Calculated properties

the reaction N(CH3)2* → CH3NCH2* + H* on Mo(321) / optB88-vdW//rev-vdW-DF2 (remark: not checked against measurements) / ΔE_rxn (species adsorbed separately): -0.24 eV
dissociation of cyclo[C(CH3)(SiCl2)CHCHCHCH]* into cyclo[C(CH3)(SiCl)CHCHCHCH]* and Cl* on Sc/Si-terminated ScSi(010) (c < a < b setting) / optB88-vdW//rev-vdW-DF2 (remark: not checked against measurements; the program warned about an electronic state) / ΔE_rxn (species adsorbed separately): 0.20 eV
pristine Cu(111), reaction Zr(NMe2)4 → Zr(NMe2)3* + NMe2* (Zr(NMe2)4 = tetrakis(dimethylamido)zirconium), simulation cell cross-section 0.88 nm² / r2SCAN+rVV10 (remark: not checked against measurements) / energy of the adsorbed products relative to the separated reactants, with surface annealing: -1.80 eV
CCHC(C)O* dissociation into CCHCO* and C* on Ru(10-15) / r2SCAN+rVV10//rev-vdW-DF2 (remark: not checked against measurements) / ΔE_rxn (species adsorbed separately): 0.11 eV